Calculated properties

## tetragonal InCdKAs₂ (space group I4̄m2)
r2SCAN+rVV10 results
V/N: 27.3 Å³/atom

## Ag3Hg2In3Te8 (space group P-4)
r2SCAN+rVV10 results
ρ: 6.43 g/cm^3
energy above the convex hull of competing phases: 2 meV/atom
E_coh per atom: 2.72 eV atom⁻¹

## monoclinic Pd₆LuCaGe (space group P2₁/m)
DFT (r2SCAN) results
V/N: 17.6 Å³/atom

## hexagonal YLa₂I₃ (space group P6₃22)
r2SCAN+rVV10 results
magnetic moment: 0.00 μB/atom

## rhombohedral V₃Fe₂CoO₈ (space group R3̄m)
DFT (r2SCAN) results
ρ: 5.13 g/cm^3
energy above the convex hull of competing phases: 21 meV/atom
E_coh per atom: 5.74 eV atom⁻¹
DOS at the Fermi level: 0.14 per eV per atom

## tetragonal TiCa₂GeO₆ (space group I4/m)
hybrid DFT (HSE06) results
magnetic moment: 0.00 μB/atom

## KTiNi5As2 (space group P4/mmm)
DFT (r2SCAN) results
magnetic moment: 0.00 μB/atom

## tetragonal ordered Rb₀.₂Li₀.₈F (space group I4₁/amd), compare: mixture
DFT (LDA) results
LDA equilibrium volume: 10.10 Å³/atom
energy of formation ΔEf (DFT-LDA): -3.067 eV atom⁻¹

## AgPdO3 (space group R-3)
DFT (PBEsol) results
heat of formation: -0.26 eV atom⁻¹

## zinc-blende cadmium sulfide (space group F4̄3m)
r2SCAN+rVV10 results
ρ: 4.79 g/cm^3
energy above the convex hull of competing phases: -393 meV/atom
E_coh per atom: 2.99 eV atom⁻¹
lab value: density = 4.82 g/cm³ (cubic); CdS (P63mc): cohesive energy = 2.85 eV per atom (Born-Haber cycle)

## monoclinic ReMnNdO₆ (space group P2₁)
r2SCAN+U results
remark: 4f moments left out
magnetic moment: 0.00 μB/atom

## NiBeSi (space group F-43m)
DFT (PBE) results
V/N: 12.0 Å³/atom

## tetragonal LaLiSb₂ (space group P4/nmm)
DFT (PBE) results
magnetic moment: 0.00 μB/atom

## monoclinic ordered Hf₀.₇₅Ti₀.₂₅O₂ (space group P2)
r2SCANh results
calculated minimum direct band gap: 4.77 eV
ρ: 8.45 g/cm^3
energy above the convex hull of competing phases: 34 meV/atom

## orthorhombic La₄O₄Se₃ (space group Amm2)
r2SCANh results
magnetic moment: 0.00 μB/atom

## orthorhombic CuGdBaTe₃ (space group Cmcm)
r2SCAN+rVV10 results
remark: the magnetic order is undecided
maximum atomic magnetic moment μ_max: 7.01 Bohr magnetons
volume magnetization μ0M: 0.00 T
energy advantage of parallel spin alignment over the best alternative arrangement: -1 meV per magnetic atom